## MgGa2GeN4 [I-42m], (100) surface, 11.4 Å film
r2SCAN+SOC results
ionization energy: 6.1 eV

## CaPtP [P-6m2], (11-20) surface, 16.1 Å film
r²SCAN results
average distance from each atom to its closest neighbor: 2.550 Å
geometric slab thickness excluding atomic radii: 14.34 Å
minimum interatomic distance: 2.255 Å

## (010)-oriented Mg<sub>5</sub>SSe<sub>4</sub> surface [Immm, orthorhombic], 10.8 Å thick
HSE results
conduction band minimum below the vacuum level: 2.9 eV

## Pd<sub>7</sub>Cr<sub>3</sub> [C2/m, monoclinic]
r²SCAN results
remark: not the ground state
DOS within ~0.2 eV of E<sub>F</sub>: 0.975 states/eV per atom
spin polarisation of the electronic states near the Fermi level: 68.18 %
highest spin magnetic moment among all atomic sites: 3.519 μB

## (110)-oriented Fr<sub>5</sub>HF<sub>4</sub> surface [I4/m, tetragonal], 13.7 Å thick
PET-MAD-S 1.6 (machine-learned potential) results
surface energy σ: 0.1 J/m^2

## (110)-oriented BiCaS<sub>2</sub>Br surface [C2/m, monoclinic], 7.7 Å thick
HSE12s results
ionization energy: 6.7 eV

## (010)-oriented InCuAg<sub>4</sub> surface [Amm2, orthorhombic], 5.9 Å thick
GGA-PBEsol results
remark: doubtful
work function Φ: 4.3 eV

## L12 Ni3Ge [Pm-3m], Ga substituting for Ge, 1 in 8
r²SCAN results
lattice parameter a: 3.533 Å
mean dopant–neighbour distance over the 12 closest atoms: 2.504 Å
change in average atomic volume: 0.013 %

## IrNi [I41/amd], (001) surface, 11.2 Å film
MS-B86bl results
work function Φ: 5.3 eV

## digallium pentatelluride [I4/m, tetragonal], Mo incorporated on the Ga sublattice (Mo<sub>Ga</sub>), 1/8 substitution
HSE results
remark: doubtful: it includes the strain energy of another functional's geometry
ΔE<sub>sub</sub>: 2.7 eV

## (110)-oriented In<sub>2</sub>NiPd surface [Fm-3m, cubic], 4.5 Å thick
HSE results
calculated band gap: 0.0 eV

## orthorhombic Al<sub>6</sub>Mn, Pd incorporated on the Mn sublattice (Pd<sub>Mn</sub>), 1/6 substitution
DFT-LDA results
remark: doubtful: it includes the strain energy of another functional's geometry
ΔE<sub>sub</sub>: -0.5 eV